compound & case & method & remark & zero-point vibrational energy (ZPVE) correction to the forward barrier height, with H [eV] & change in forward barrier height due to zero-point energy, deuterated [eV] & ΔE$_{ZPE}$,rev (H) [eV] & ΔZPE‡_rev (D) [eV] & ZPE correction to the reaction energy (H) [eV] & ZPE correction to ΔE$_{rxn}$ with D in place of H [eV] \\
\hline
ordinary bond between two Si atoms near the boundary between SiO$_2$ and Si$_{0.75}$Ge$_{0.25}$(001) epitaxially strained to Si & 1.6 Å into the Si0.75Ge0.25 from interface 1, total charge 0, reaction: Si-Si + HF → Si-F + H-Si & r2SCAN meta-GGA & one path at one site in one model; the products have a lower arrangement; only H's modes are counted; not checked against measurements & -0.136 & -0.096 & -0.091 & -0.065 & -0.045 & -0.032 \\
first-layer C_Si antisite with one dangling bond and three C nearest neighbors close to the SiO$_2$ interface on the polar surfaces of 4H-SiC (model 4) & 0.9 Å into the 4H-SiC from interface 1, the Si face, (0001), of 4H-SiC against SiO2, total charge 0, reaction: C-H + HF → C-F + H2 & r2SCAN meta-GGA & one path at one site in one model; an end point may not be fully relaxed; more than one step, with one saddle converged; a lower spin state wasn't relaxed; only H's modes are counted; not checked against measurements & -0.311 & -0.220 & -0.064 & -0.045 & -0.247 & -0.175 \\